crystal	system	theory	remark	result
gaseous Co(NMe2)2⁺	quintet, cation of: bis(dimethylamido)cobalt	ωB97X-D3(BJ)	a ground state's spin is unsure	Co partial atomic charge (Hirshfeld) 0.49 e; Hirshfeld charge on each NMe2 ligand 0.26 e; integrated spin density on the Co atom (Hirshfeld partitioning) 2.49; Hirshfeld spin on each dimethylamide ligand 0.75
gaseous Co(NH2)2⁺	quintet, cation of: diamidocobalt	ωB97X-D3(BJ)	-	Co partial atomic charge (Hirshfeld) 0.67 e; Hirshfeld q(NH2) per ligand 0.16 e; integrated spin density on the Co atom (Hirshfeld partitioning) 2.73; spin population per NH2 ligand (Hirshfeld) 0.64
gaseous CoOI2⁺	quintet, rearranged, cation of: diiodooxocobalt	ωB97X-D3(BJ)	-	Co partial atomic charge (Hirshfeld) 0.65 e; O partial atomic charge (Hirshfeld) -0.29 e; least positive iodine partial atomic charge (Hirshfeld) 0.14 e; highest q<sub>Hirshfeld</sub> among the I atoms 0.50 e; integrated spin density on the Co atom (Hirshfeld partitioning) 2.65; integrated spin density on the O atom (Hirshfeld partitioning) 0.25
gaseous Co(MeCp)2	name: bis(methylcyclopentadienyl)cobalt	ωB97X-D3(BJ)	-	Co partial atomic charge (Hirshfeld) 0.11 e; Hirshfeld charge on each methylcyclopentadienyl ligand -0.06 e; integrated spin density on the Co atom (Hirshfeld partitioning) 0.85; Hirshfeld spin population on each methylcyclopentadienyl ligand 0.07
gaseous CoI3⁻	quartet, anion of: cobalt triiodide	ωB97X-D3(BJ)	-	Co partial atomic charge (Hirshfeld) 0.16 e; q<sub>Hirshfeld</sub> per I atom -0.39 e; integrated spin density on the Co atom (Hirshfeld partitioning) 2.65; Hirshfeld ρ<sub>s</sub> per I atom 0.12
gaseous CoCl2(NH3)⁻	triplet, in loosely held pieces, anion of: amminedichlorocobalt	ωB97X-D3(BJ)	-	Co partial atomic charge (Hirshfeld) -0.08 e; q<sub>Hirshfeld</sub> per Cl atom -0.44 e; integrated spin density on the Co atom (Hirshfeld partitioning) 1.93; Hirshfeld ρ<sub>s</sub> per Cl atom 0.04
gaseous Co(SiH3)(CO)4⁺	doublet, cation of: tetracarbonyl(silyl)cobalt	ωB97X-D3(BJ)	-	Co partial atomic charge (Hirshfeld) 0.06 e; q<sub>Hirshfeld</sub>(SiH3) 0.16 e; lowest CO ligand charge (Hirshfeld) 0.19 e; most positive Hirshfeld charge on a single CO ligand 0.20 e; integrated spin density on the Co atom (Hirshfeld partitioning) 1.01; Hirshfeld-partitioned spin population of the silyl substituent -0.07
gaseous Co(SiCl3)(CO)3	name: tricarbonyl(trichlorosilyl)cobalt	ωB97X-D3(BJ)	-	Co partial atomic charge (Hirshfeld) -0.10 e; Hirshfeld charge on the trichlorosilyl ligand 0.04 e; lowest CO ligand charge (Hirshfeld) -0.01 e; most positive Hirshfeld charge on a single CO ligand 0.07 e
gaseous Co(CO)4	name: tetracarbonylcobalt	ωB97X-D3(BJ)	-	Co partial atomic charge (Hirshfeld) -0.02 e; lowest CO ligand charge (Hirshfeld) 0.00 e; most positive Hirshfeld charge on a single CO ligand 0.02 e; integrated spin density on the Co atom (Hirshfeld partitioning) 0.98; minimum Hirshfeld spin population on a single CO ligand 0.00; highest Hirshfeld spin population on one carbonyl ligand 0.01
gaseous CoH2Cl⁺	quartet, rearranged, cation of: chlorodihydridocobalt	ωB97X-D3(BJ)	-	Co partial atomic charge (Hirshfeld) 0.78 e; q<sub>Hirshfeld</sub> per H atom 0.12 e; Cl partial atomic charge (Hirshfeld) -0.02 e; integrated spin density on the Co atom (Hirshfeld partitioning) 2.69; Hirshfeld ρ<sub>s</sub> per H atom 0.01; integrated spin density on the Cl atom (Hirshfeld partitioning) 0.29
gaseous CoCl2(PH3)⁻	triplet, anion of: dichloro(phosphine)cobalt	ωB97X-D3(BJ)	-	Co partial atomic charge (Hirshfeld) -0.07 e; q<sub>Hirshfeld</sub> per Cl atom -0.48 e; total Hirshfeld charge q of the PH3 moiety 0.04 e; integrated spin density on the Co atom (Hirshfeld partitioning) 1.90; Hirshfeld ρ<sub>s</sub> per Cl atom 0.05; PH3 ligand spin population (Hirshfeld) -0.01
gaseous Co(MeCp)2⁺	singlet, cation of: bis(methylcyclopentadienyl)cobalt	ωB97X-D3(BJ)	-	Co partial atomic charge (Hirshfeld) 0.18 e; Hirshfeld charge on each methylcyclopentadienyl ligand 0.41 e
gaseous CoCl2(C2H4)	name: dichloro(ethylene)cobalt	ωB97X-D3(BJ)	-	Co partial atomic charge (Hirshfeld) 0.38 e; q<sub>Hirshfeld</sub> per Cl atom -0.29 e; sum of Hirshfeld atomic charges over the ethylene ligand 0.20 e; integrated spin density on the Co atom (Hirshfeld partitioning) 2.66; Hirshfeld ρ<sub>s</sub> per Cl atom 0.13; Hirshfeld spin population on the ethylene ligand 0.07
gaseous CoCl(CO)⁻	doublet, anion of: carbonylchlorocobalt	ωB97X-D3(BJ)	-	Co partial atomic charge (Hirshfeld) -0.17 e; Cl partial atomic charge (Hirshfeld) -0.46 e; charge on the carbonyl ligand from Hirshfeld population analysis -0.37 e; integrated spin density on the Co atom (Hirshfeld partitioning) 1.33; integrated spin density on the Cl atom (Hirshfeld partitioning) 0.02; Hirshfeld fragment spin population ρ<sub>spin</sub> of the carbonyl ligand -0.34
gaseous Co(O2CH)2⁻	triplet, rearranged, anion of: bis(formato)cobalt	ωB97X-D3(BJ)	-	Co partial atomic charge (Hirshfeld) 0.13 e; integrated spin density on the Co atom (Hirshfeld partitioning) 1.95
gaseous CoCp(CO)(PH3)⁺	doublet, cation of: carbonyl(cyclopentadienyl)(phosphine)cobalt	ωB97X-D3(BJ)	-	Co partial atomic charge (Hirshfeld) 0.12 e; q<sub>Hirshfeld</sub>(Cp) 0.33 e; charge on the carbonyl ligand from Hirshfeld population analysis 0.15 e; total Hirshfeld charge q of the PH3 moiety 0.39 e; integrated spin density on the Co atom (Hirshfeld partitioning) 0.97; cyclopentadienyl ligand spin population from Hirshfeld analysis 0.01
gaseous CoCl2(OMe2)⁺	quintet, cation of: dichloro(dimethyl ether)cobalt	ωB97X-D3(BJ)	-	Co partial atomic charge (Hirshfeld) 0.55 e; q<sub>Hirshfeld</sub> per Cl atom 0.01 e; Hirshfeld charge on the dimethyl ether ligand 0.43 e; integrated spin density on the Co atom (Hirshfeld partitioning) 2.92; Hirshfeld ρ<sub>s</sub> per Cl atom 0.47; Hirshfeld spin population on the dimethyl ether ligand 0.14
gaseous Co(C2H4)2⁻	triplet, anion of: bis(ethylene)cobalt	ωB97X-D3(BJ)	-	Co partial atomic charge (Hirshfeld) 0.06 e; Hirshfeld charge on each ethylene ligand -0.53 e; integrated spin density on the Co atom (Hirshfeld partitioning) 1.89; Hirshfeld spin population on each ethylene ligand 0.06
gaseous Co(CO)(NO)(OH2)	name: aqua(carbonyl)(nitrosyl)cobalt	ωB97X-D3(BJ)	-	Co partial atomic charge (Hirshfeld) 0.09 e; charge on the carbonyl ligand from Hirshfeld population analysis -0.08 e; Hirshfeld charge on the nitrosyl ligand -0.25 e; Hirshfeld charge on the aqua ligand 0.24 e
gaseous Co(OH)2⁺	quintet, cation of: dihydroxocobalt	ωB97X-D3(BJ)	-	Co partial atomic charge (Hirshfeld) 0.96 e; Hirshfeld group charge of each hydroxido ligand 0.02 e; integrated spin density on the Co atom (Hirshfeld partitioning) 3.05; Hirshfeld spin population on each OH ligand 0.47
gaseous CoCl(NH2)⁺	quintet, cation of: amidochlorocobalt	ωB97X-D3(BJ)	a ground state's spin is unsure	Co partial atomic charge (Hirshfeld) 0.73 e; Cl partial atomic charge (Hirshfeld) -0.06 e; Hirshfeld partial charge on the amido ligand 0.33 e; integrated spin density on the Co atom (Hirshfeld partitioning) 2.87; integrated spin density on the Cl atom (Hirshfeld partitioning) 0.28; spin population of the amido fragment from Hirshfeld analysis 0.85